Calculated properties

We ran PBEsol on In4Sb3As (space group P-43m) and found that its ΔE_mix vs. F-43m InSb and F-43m InAs is 14.84 meV atom⁻¹.
We ran revPBE on L12 MgAg3 (space group Pm-3m) and found that its density of states within about 0.2 eV of the Fermi energy is 0.282 states/eV per atom and its average Fermi velocity is 12.72 10⁵ m/s.
We ran SevenNet-0 (machine-learned potential) on a N dopant on an O site (site 2 of 2) in Mg2TiGeO6 (space group R3) (1 in 24) and found that its energy of substitution is 4.79 eV.
We ran PBEsol on Ga3AlAs4 (space group R3m) and found that its unit cell dimension a is 4.005 angstrom, its c-axis length is 39.23 angstrom, its volumetric mass density is 4.898 g/cm³, its avg. NN distance rNN is 2.451 angstrom and its minimum interatomic distance is 2.449 angstrom.
We ran vdW-DF-cx on the (101) facet of Ni2B (space group I4/mcm) (4.8 Å film) (remark: doubtful: it includes the strain energy of another functional's geometry) and found that its specific surface energy is 2.75 J/m².
When a neutral Pt-on-S antisite (site 4 of 4) in SnPtS4 (space group P3m1) (24-atom cell) is calculated with HSE06@PBE (remark: doubtful: the step to a band edge, which was taken from another method's bands, may not hold here), the theoretical largest gap near EF is 0.862 eV and the theoretical energy separation between the highest filled and lowest empty states is 0.862 eV.
We ran r²SCAN on a sheet of CrSBr and found that its net spin moment is 1.00 μB/atom.
When Ca substituting for Sc (next to 1 Cu, 3 Ir and 4 Zn) in Sc4IrCuZn2 (space group R-3m) (1 in 16) is calculated with r²SCAN, the unit cell dimension a is 4.651 angstrom, the c-axis length is 22.74 angstrom, the avg. dopant–NN distance (8 neighbors) is 2.949 angstrom and the atomic volume change ΔΩ/Ω0 is 1.296 %.
When a S dopant on a C site in TiTaC2 (space group R-3m) (7.14% S) is calculated with PBE, the density of states within about 0.4 eV of the Fermi energy is 0.309 states/eV per atom.
When the (10-10) facet of Li2HfF6 (space group P-31m) (12.9 Å film) is calculated with PET-MAD-S 1.6 (machine-learned potential), the specific surface energy is 0.38 J/m².
When a Ti dopant on an In site in InSb (space group Cmc2_1) (under +3.6% of biaxial strain in the (11-20) plane, 6.25% Ti) is calculated with HSE06 (remark: doubtful: the step to a band edge, which was taken from another method's bands, may not hold here), the theoretical largest gap near EF is 0.267 eV and the theoretical energy separation between the highest filled and lowest empty states is 0.051 eV. Measurements on undoped InSb (ZnS type, F-43m) find a band gap of 0.17 eV (298 K).
When a neutral Zn vacancy (site 1 of 3) in MgZnSe2 (space group P3m1) (36-atom cell, from the pure elements) is calculated with MACE-MPA-0+D3(BJ) (machine-learned potential), the formation enthalpy is 3.14 eV.